First-principles data

Formula & System & Theory & Remark & Result \\
\hline
a-SiO$_2$ with an OH site density of 4.1 sites/nm² & reaction O-[C4H12NSi]* + MoO2Br2 → O-MoOBr2(O[C4H12NSi])* at a full inhibitor layer of bis(dimethylamino)dimethylsilane (bound by SiMe2(NMe2)2 + H* → SiC4H12N* + C2H7N; 2.1 per nm²), 1.45 nm² cell, gas at 10 Pa & transition-state theory on r2SCAN+rVV10 & not checked against measurements; one patch of a glass that a learned potential made; the product can fall back, so it assumes a further step that takes 1 s; the slab has a lower form; with estimated vibrations & log10 of the net rate per site in s⁻¹ at 250 °C, for this reaction in the absence of competing ones -11.2; log10 of the net rate per site in s⁻¹ at 400 °C, for this reaction in the absence of competing ones -11.9; log10 of the net rate per site in s⁻¹ at 550 °C, for this reaction in the absence of competing ones -12.3 \\
bare W(110) & reaction HfCp2Cl2 → C10H9Cl2Hf* + H* (by C-H scission; HfCp2Cl2 = dichlorobis(cyclopentadienyl)hafnium) at a full inhibitor layer of acetylacetone (enol) (bound by Hacac → C5H7O2* + ½ H2; 2.7 per nm²), 1.48 nm² cell, gas at 10 Pa & transition-state theory on rev-vdW-DF2//r2SCAN+rVV10 & not checked against measurements; assumes that the H is carried off; with estimated vibrations & log10 of the net rate per site in s⁻¹ at 150 °C, for this reaction in the absence of competing ones -29.9; log10 of the net rate per site in s⁻¹ at 250 °C, for this reaction in the absence of competing ones -24.6; log10 of the net rate per site in s⁻¹ at 350 °C, for this reaction in the absence of competing ones -20.9 \\
clean Ru(0001) & reaction HfI4 → HfI3* + I* at a full inhibitor layer of ethanol (bound by EtOH → C2H5O* + ½ H2; 5.7 per nm²), less one molecule per cell,, 1.57 nm² cell, gas at 10 Pa & transition-state theory on r2SCAN+rVV10 & not checked against measurements; from a constrained structure, not a true saddle; the inhibitors move aside, over an unknown barrier; the rate leaves out the wait in a deeper state, so may be far too fast; the top may be a constrained point on the way into the layer; with estimated vibrations & log10 of the net rate per site in s⁻¹ at 150 °C, for this reaction in the absence of competing ones 2.5; log10 of the net rate per site in s⁻¹ at 250 °C, for this reaction in the absence of competing ones 1.7; log10 of the net rate per site in s⁻¹ at 350 °C, for this reaction in the absence of competing ones 1.1 \\
a-HfO$_2$ with an OH site density of 6.7 sites/nm² & reaction Hacac → acac* + H* (by O-H scission; Hacac = acetylacetone (enol)), 1.19 nm² cell, gas at 10 Pa & transition-state theory on optB88-vdW//r2SCAN+rVV10 & r2SCAN+rVV10 missed its lab check on sticking probabilities; one patch of a glass that a learned potential made; the product can fall back, so it assumes a further step that takes 1 s; with estimated vibrations & log10 of the net rate per site in s⁻¹ at 150 °C, for this reaction in the absence of competing ones -1.6; log10 of the net rate per site in s⁻¹ at 250 °C, for this reaction in the absence of competing ones -2.3; log10 of the net rate per site in s⁻¹ at 350 °C, for this reaction in the absence of competing ones -4.1; log10 of the net rate per site in s⁻¹ at 450 °C, for this reaction in the absence of competing ones -5.5 \\
a-Al$_2$O$_3$ with an OH site density of 7.2 sites/nm² & reaction O-[C4H12NSi]* + MoCl5 → O-MoCl4* + [C4H12NSi]Cl at a full inhibitor layer of bis(dimethylamino)dimethylsilane (bound by SiMe2(NMe2)2 + H* → SiC4H12N* + C2H7N; 1.8 per nm²), less one molecule per cell,, 1.11 nm² cell, gas at 10 Pa & transition-state theory on rev-vdW-DF2//r2SCAN+rVV10 & not checked against measurements; an unconfirmed saddle; one patch of a glass that a learned potential made; other bonds change too; the slab has a lower form; with estimated vibrations & log10 of the net rate per site in s⁻¹ at 250 °C, for this reaction in the absence of competing ones 4.1; log10 of the net rate per site in s⁻¹ at 400 °C, for this reaction in the absence of competing ones 3.9; log10 of the net rate per site in s⁻¹ at 550 °C, for this reaction in the absence of competing ones 3.4 \\
bare TiN(100) & reaction [C5H9O2]* + MoO2Cl2 → Cl* + [C5H9O2]MoO2Cl* at a full inhibitor layer of pivalic acid (bound by tBuCOOH → C5H9O2* + ½ H2; 3.9 per nm²), 1.78 nm² cell, gas at 10 Pa & transition-state theory on r2SCAN+rVV10 & not checked against measurements; from a constrained structure, not a true saddle; its electronic state is in doubt; the adsorbed precursor is ionized, so this holds only at about one per cell; the final products' energy is unknown; the reference layer relaxed to a lower form; with estimated vibrations & log10 of the net rate per site in s⁻¹ at 250 °C, for this reaction in the absence of competing ones -26.4; log10 of the net rate per site in s⁻¹ at 400 °C, for this reaction in the absence of competing ones -21.0; log10 of the net rate per site in s⁻¹ at 550 °C, for this reaction in the absence of competing ones -17.5 \\
amorphous Si$_3$N$_4$ film surface with NH$_2$ and NH site densities of 4.3 and 4.3 nm⁻², respectively & reaction Ru(C6H6)(chd) → Ru(C6H6)* + chd (Ru(C6H6)(chd) = (benzene)(1,3-cyclohexadiene)ruthenium), 1.16 nm² cell, gas at 10 Pa & transition-state theory on rev-vdW-DF2//r2SCAN+rVV10 & this method missed its lab check on sticking probabilities; a lower path may exist; an upper limit; from a constrained structure, not a true saddle; its edge-sharing tetrahedra may be unusually reactive; one patch of a glass that a learned potential made; the slab has a lower form; with estimated vibrations & log10 of the net rate per site in s⁻¹ at 150 °C, for this reaction in the absence of competing ones -22.7; log10 of the net rate per site in s⁻¹ at 250 °C, for this reaction in the absence of competing ones -18.5; log10 of the net rate per site in s⁻¹ at 350 °C, for this reaction in the absence of competing ones -15.6; log10 of the net rate per site in s⁻¹ at 450 °C, for this reaction in the absence of competing ones -13.6 \\
amorphous TiO2 with 4.1 OH per nm² & reaction MoCl5 → MoCl4* + Cl* at a full inhibitor layer of acetic acid (bound by AcOH + OH* → C2H3O2* + H2O; 4.1 per nm²), 1.46 nm² cell, gas at 10 Pa & transition-state theory on optB88-vdW//r2SCAN+rVV10 & not checked against measurements; one patch of a glass that a learned potential made; the product can fall back, so it assumes a further step that takes 1 s; with estimated vibrations & log10 of the net rate per site in s⁻¹ at 250 °C, for this reaction in the absence of competing ones -7.1; log10 of the net rate per site in s⁻¹ at 400 °C, for this reaction in the absence of competing ones -8.6; log10 of the net rate per site in s⁻¹ at 550 °C, for this reaction in the absence of competing ones -9.6 \\